Calculated properties

Formula, Symmetry, System, Theory, Result, lab value
PtPbAsO6, P312, "neutral Pb_i center, supercell of 27 atoms", MS0, "near-Fermi-level density of states (DOS, window half-width ≈ 0.4 eV) 0.229 states/eV per atom", -
diamond-cubic Ge, -, -, GFN1-xTB (tight binding), "near-Fermi-level density of states (DOS, window half-width ≈ 0.4 eV) 0.060 states/eV per atom; G_Hill 33.24 GPa; VRH Young's modulus 86.00 GPa; elastic constant C11 104.4 GPa; elastic constant C12 51.98 GPa; elastic constant C44 38.97 GPa", "shear modulus = 55.7 GPa (isotropic average), Young's modulus = 130 GPa, C11 = 128.5 GPa (cubic, 298 K), C12 = 48.3 GPa (single crystal, 298 K), C44 = 66.7 GPa (diamond, 298 K)"
Zr4PtGa3, Pmm2, "Au_Pt center, site fraction 1/4", BEEF-vdW, "near-Fermi-level density of states (DOS, window half-width ≈ 0.4 eV) 0.785 states/eV per atom", -
CaF2-type CoSi2, -, "Ni_Si center, site fraction 1/32", r²SCAN, "near-Fermi-level density of states (DOS, window half-width ≈ 0.4 eV) 0.388 states/eV per atom", -